First-principles data

When CuOZr₃ in Cmcm is calculated with r2SCAN, the spread of the SC gap Δ(k) over the FS (r2SCAN, incl. any SOC correction) is 52 %, the London penetration depth λL in the clean limit is 84.8 nm, the intrinsic coherence length ξ0 (r²SCAN, SOC-corrected where applicable) is 50 nm, the electron–phonon coupling constant times mean square phonon energy (r2SCAN, including any spin–orbit correction) is 235 meV² and the logarithmic average phonon frequency ω_log in r2SCAN, including any spin-orbit correction is 13.5 meV.

When O₄SnV in Cmmm is calculated with r2SCAN+U, the K0 is 234 GPa.